Simulation summary

Q: What does BEEF-vdW give for ScPt6Cu [P4/mmm]?
A: The D(E) averaged from about 0.2 eV below to about 0.2 eV above E_F is 1.002 states/eV per atom.

Task: estimate the LDA result for tetragonal Tl2SbBi [No. 122].
Answer: D(E) averaged from about 0.2 eV below to about 0.2 eV above E_F 0.167 states/eV per atom

Q: What does SOGGA give for monoclinic Ta3VC2Si2 [No. 6] (remark: doubtful: the average over energy may be far from the value at the Fermi level itself, and can even change the other way)?
A: The D(E) averaged from about 0.2 eV below to about 0.2 eV above E_F is 0.484 states/eV per atom.

Task: estimate the BLYP result for hexagonal YIr2Al3 [No. 191].
Answer: D(E) averaged from about 0.2 eV below to about 0.2 eV above E_F 0.556 states/eV per atom

Q: What does r²SCAN give for hexagonal BaZn2Sn3 [No. 191] (remark: doubtful)?
A: The D(E) averaged from about 0.2 eV below to about 0.2 eV above E_F is 0.335 states/eV per atom.

Task: estimate the LDA result for tetragonal Hf3RuCd2 [No. 123].
Answer: D(E) averaged from about 0.2 eV below to about 0.2 eV above E_F 0.737 states/eV per atom

Task: estimate the HSE03 result for orthorhombic Sr2Pd2Ag [No. 71] (+1.5% shear strain between [010] and [100]).
Answer: D(E) averaged from about 0.2 eV below to about 0.2 eV above E_F 0.286 states/eV per atom, strain-induced change in total energy 0.578 meV per atom and τ_shear 0.495 GPa

Task: estimate the optB88-vdW result for tetragonal TiTaCu2Ge4 [No. 99].
Answer: D(E) averaged from about 0.2 eV below to about 0.2 eV above E_F 0.206 states/eV per atom

Task: estimate the r²SCAN+SOC result for tetragonal Zr2CuAs4 [No. 115] (+1.5% biaxial strain in the (001) plane, other dimensions held).
Answer: D(E) averaged from about 0.2 eV below to about 0.2 eV above E_F 0.217 states/eV per atom, strain-induced change in total energy 7.063 meV per atom and average of the two in-plane principal stresses (tension taken as positive) 3.979 GPa

Task: estimate the r²SCAN+rVV10 result for hexagonal YNi3Au2 [No. 191].
Answer: D(E) averaged from about 0.2 eV below to about 0.2 eV above E_F 0.867 states/eV per atom

Q: What does HSE06 give for monoclinic YScZn4 [No. 12]?
A: The D(E) averaged from about 0.2 eV below to about 0.2 eV above E_F is 0.413 states/eV per atom.

Task: estimate the rMS-RPBEl result for tetragonal InGa2 [No. 139].
Answer: D(E) averaged from about 0.2 eV below to about 0.2 eV above E_F 0.367 states/eV per atom and Fermi velocity averaged over the Fermi surface 12.06 10⁵ m/s

Task: estimate the PBEsol result for tetragonal ScTaP2 [No. 141].
Answer: D(E) averaged from about 0.2 eV below to about 0.2 eV above E_F 0.470 states/eV per atom

Q: What does r²SCAN give for cubic MgScPdCu [No. 216]?
A: The D(E) averaged from about 0.2 eV below to about 0.2 eV above E_F is 0.603 states/eV per atom, the Fermi velocity averaged over the Fermi surface is 6.061 10⁵ m/s, the direction-averaged ω_p is 6.338 eV and the directionally averaged resistivity–mean free path product is 8.529 10⁻¹⁶ Ω m².

Q: What does HLE17 give for orthorhombic ordered In0.5Ga1.5AsBi [No. 38]?
A: The D(E) averaged from about 0.2 eV below to about 0.2 eV above E_F is 0.043 states/eV per atom.

Q: What does TM give for tetragonal RhAg5 [No. 123]?
A: The D(E) averaged from about 0.2 eV below to about 0.2 eV above E_F is 0.630 states/eV per atom, the spin polarization P close to the Fermi level is -36.78 % and the maximum atom-resolved spin moment is 0.655 Bohr magnetons.

Task: estimate the r²SCAN+SOC result for InGa2AlN2As2 [Cm].
Answer: D(E) averaged from about 0.2 eV below to about 0.2 eV above E_F 0.056 states/eV per atom

Q: What does optB86b-vdW give for trigonal ordered SnS0.5Se0.5Te [No. 156] (+2% biaxial strain in the (0001) plane)?
A: The D(E) averaged from about 0.2 eV below to about 0.2 eV above E_F is 0.357 states/eV per atom.

Task: estimate the PBEsol result for tetragonal YAu2Si2 [No. 139].
Answer: D(E) averaged from about 0.2 eV below to about 0.2 eV above E_F 0.241 states/eV per atom

Q: What does PBEsol+SOC give for tetragonal Sc3RhZn2 [No. 123] (on the lattice of Y3RhZn2)?
A: The D(E) averaged from about 0.2 eV below to about 0.2 eV above E_F is 0.830 states/eV per atom.

Task: estimate the AM05 result for cubic PdPtIn2 [No. 225].
Answer: D(E) averaged from about 0.2 eV below to about 0.2 eV above E_F 0.357 states/eV per atom and Fermi velocity averaged over the Fermi surface 10.08 10⁵ m/s

Q: What does vdW-DF3-opt2 give for tetragonal AuSb [No. 139]?
A: The D(E) averaged from about 0.2 eV below to about 0.2 eV above E_F is 0.523 states/eV per atom and the Fermi velocity averaged over the Fermi surface is 10.45 10⁵ m/s.

Q: What does HSE06 give for tetragonal Nb4Co3Ir [No. 139] (-4.5% uniaxial strain along [110])?
A: The D(E) averaged from about 0.2 eV below to about 0.2 eV above E_F is 0.747 states/eV per atom, the strain-induced change in total energy is 8.783 meV per atom and the stress along the uniaxial loading direction (positive for tension) is -4.309 GPa.

Task: estimate the HSE06 result for ScPtGa [P-6m2].
Answer: D(E) averaged from about 0.2 eV below to about 0.2 eV above E_F 0.445 states/eV per atom, Fermi velocity averaged over the Fermi surface 5.348 10⁵ m/s, G_H 44.00 GPa, isotropic Young's modulus in the Voigt–Reuss–Hill (VRH) scheme 117.3 GPa, C11 250.9 GPa and C12 154.3 GPa

Q: What does BLYP give for LaPtAs [P-6m2]?
A: The D(E) averaged from about 0.2 eV below to about 0.2 eV above E_F is 0.335 states/eV per atom and the Fermi velocity averaged over the Fermi surface is 3.329 10⁵ m/s.

Q: What does PBEsol+SOC give for V5Pd [P4/mmm] (on the lattice of Ti5Pd)?
A: The D(E) averaged from about 0.2 eV below to about 0.2 eV above E_F is 1.391 states/eV per atom.

Q: What does r²SCAN+rVV10 give for monoclinic ordered HgPbAs0.5PSb0.5 [No. 5]?
A: The D(E) averaged from about 0.2 eV below to about 0.2 eV above E_F is 0.088 states/eV per atom.

Q: What does PBEsol give for tetragonal Y3RuNi2 [No. 123]?
A: The D(E) averaged from about 0.2 eV below to about 0.2 eV above E_F is 0.535 states/eV per atom, the G_H is 43.19 GPa, the isotropic Young's modulus in the Voigt–Reuss–Hill (VRH) scheme is 113.5 GPa, the C11 is 182.6 GPa, the C12 is 56.46 GPa and the C13 is 69.84 GPa.

Task: estimate the r²SCAN result for orthorhombic ordered LaGe0.5Si0.5 [No. 26].
Answer: D(E) averaged from about 0.2 eV below to about 0.2 eV above E_F 0.801 states/eV per atom

Q: What does TM give for hexagonal TiAuIn [No. 194]?
A: The D(E) averaged from about 0.2 eV below to about 0.2 eV above E_F is 0.926 states/eV per atom.

Task: estimate the LAK result for cubic MgRuNiAl [No. 216].
Answer: D(E) averaged from about 0.2 eV below to about 0.2 eV above E_F 0.358 states/eV per atom and Fermi velocity averaged over the Fermi surface 6.548 10⁵ m/s

Task: estimate the PBEsol result for hexagonal TaNiCo [No. 194] (on the lattice of TaIrCo).
Answer: D(E) averaged from about 0.2 eV below to about 0.2 eV above E_F 0.937 states/eV per atom and maximum atom-resolved spin moment 0.000 Bohr magnetons